Simulation summary

Compound & Space group & Theory & Computed band gap [eV] \\
\hline
TlSbO2 & Imma, orthorhombic & HSE06+D3 & 1.44 \\